Calculated properties

crystal & case & theory & remark & result \\
\hline
an extra B atom in amorphous W2N & in one cell, at the highest saddle of the easiest endless path, with nearby atoms W 1.99, W 2.09, W 2.16, W 2.21 Å away, without zero-point energy & DFT (r2SCAN) & not checked against measurements; for H in metallic glasses such barriers are mostly above the measured ones; a learned potential made the glass & permeation activation energy per atom, from α-rhombohedral B 2.03 eV \\
added nitrogen atom in amorphous Ti$_{35}$Si$_{22}$N$_{43}$ & in one cell, at the highest saddle of the easiest endless path, with nearby atoms Si 1.81, Ti 1.93, Ti 1.95, Si 1.98 Å away, without zero-point energy & DFT (r2SCAN) & not checked against measurements; exchange with the host's own atoms wasn't searched, and may be easier; for H in metallic glasses such barriers are mostly above the measured ones; a learned potential made the glass & per-atom activation energy of the permeation coefficient with N$_{2}$ gas as the reference state 0.22 eV; activation barrier for diffusion 1.89 eV \\